Crystal; Space group; Method; Formation energy per atom [eV/atom]
InB3AsSb3; P3m1; DFT-LDA; 0.32